First-principles data

Q: What does AFQMC on cohesion (against r2SCAN+rVV10) give for silicon monoselenide (SiSe) [No. 36]?
A: The correction by AFQMC to the cohesive energy is -0.04 eV per atom.

Task: estimate the AFQMC on cohesion (against r2SCAN) result for indium(III) fluoride (InF3) [No. 167].
Answer: correction by AFQMC to the cohesive energy -0.03 eV per atom

Task: estimate the AFQMC on cohesion (against r2SCAN+rVV10) result for delafossite copper gallium oxide [No. 166].
Answer: correction by AFQMC to the cohesive energy -0.17 eV per atom

Task: estimate the AFQMC on cohesion (against r2SCAN) result for MgHgO2 [R-3m].
Answer: correction by AFQMC to the cohesive energy -0.04 eV per atom

Task: estimate the AFQMC on cohesion (against r2SCAN) result for Ca3SbP [No. 221].
Answer: correction by AFQMC to the cohesive energy -0.18 eV per atom

Q: What does AFQMC on cohesion (against r2SCAN) give for Mg2HgZnS4 [No. 121]?
A: The correction by AFQMC to the cohesive energy is 0.03 eV per atom.

Q: What does AFQMC on cohesion (against r2SCAN+rVV10) give for KMgAs [P4/nmm]?
A: The correction by AFQMC to the cohesive energy is -0.19 eV per atom.

Q: What does AFQMC on cohesion (against r2SCAN) give for indium(III) phosphide (InP)?
A: The correction by AFQMC to the cohesive energy is 0.12 eV per atom.